{"formula": "trigonal Ge₂Y₂Te₅", "sg": "P-3m1", "case": "biaxially strained by +1.5% in the (0001) plane", "xc": "rVV10", "lattice constant a [Å]": 4.430, "lattice constant c [Å]": 17.36, "density [g/cm³]": 5.409, "mean distance to the nearest neighbour [Å]": 3.047, "shortest distance from Y to its first shell of neighbours [Å]": 3.005, "longest distance from Y to its first shell of neighbours [Å]": 3.265}
{"formula": "tetragonal HfZrSi₂O₈", "sg": "I-4m2", "case": "biaxially strained by -3% in the (001) plane", "xc": "DFT (LDA)", "theoretical band gap [eV]": 5.05}